Calculated properties

Task: estimate the HSE06 result for V_C near the SiO2/4H-SiC(1-100) interface (site coordinated to 4 Si in the 4H-SiC layer, at a distance of 2.1 Å from interface 2) (remark: one site in one model).
Answer: spin-only total magnetic moment of the supercell, charge state 0 0.00 μ_B and minimum Si–Si distance across the vacancy (q = 0) 2.53 Å

Task: estimate the HSE06 result for Ge on Si's site near the interface of SiO2 on Si0.75Ge0.25(110) strained to Si (0.6 Å into the amorphous SiO2 from interface 1, at a site bonded to 4 O) (remark: one site in one model).
Answer: spin-only total magnetic moment of the supercell, charge state 0 0.00 μ_B, shortest bond length of the Ge atom, to O, charge state 0 1.743 Å and IAO atomic charge of Ge for the defect in charge state 0 1.23 e

Task: estimate the HSE06 result for a V_O–H complex near the m-HfO2(001)/a-SiO2 interface (d = 0.2 Å from interface 1 into m-HfO2) (remark: one site in one model; the defect moves or rebonds away from this site; its depth differs with its charge).
Answer: spin-only total magnetic moment of the supercell, charge state 0 1 μ_B, shortest bond length of the H atom, to Si, charge state 0 1.474 Å, IAO atomic charge of H for the defect in charge state 0 -0.18 e and Hirshfeld spin moment of the Hf atom carrying the most spin, charge state 0 0.42 μ_B

Task: estimate the HSE06 result for interstitial O near the interface of SiO2 on Si(111) (5.6 Å into the amorphous SiO2 from interface 2, bonded to 2 Si at charge 0, bonded to 2 Si at charge -2) (remark: one site in one model; the defect moves or rebonds away from this site).
Answer: spin-only total magnetic moment of the supercell, charge state 0 0.00 μ_B, shortest bond length of the O atom, to Si, charge state 0 1.601 Å and IAO atomic charge of O for the defect in charge state 0 -0.91 e

Q: What does HSE06 give for interstitial H near the interface of amorphous La2O3 on amorphous SiO2 (5.3 Å into the amorphous La2O3 from interface 2, bonded to 1 O at charge +1, bonded to 3 La at charge -1) (remark: one site in one model)?
A: The spin-only total magnetic moment of the supercell, charge state -1 is 0.00 μ_B, the shortest bond length of the H atom, to La, charge state -1 is 2.618 Å and the IAO atomic charge of H for the defect in charge state -1 is -0.33 e.

Q: What does HSE06 give for an N vacancy with added 2 F near the interface of SiO2 on GaN(1-100) (0.5 Å into the GaN from interface 1) (remark: one site in one model)?
A: The spin-only total magnetic moment of the supercell, charge state +1 is 0.00 μ_B.